Within DFT (r2SCAN), BaSr2Mn4Hg2As4 (space group Cmmm) is found to have a highest magnetic moment on any atom of 3.89 μ_B, a saturation magnetization of 0.00 T, an abs(P(EF)) of 0.00 % and an energy of the lowest non-ferromagnetic order relative to the ferromagnetic state of -394 meV per magnetic atom.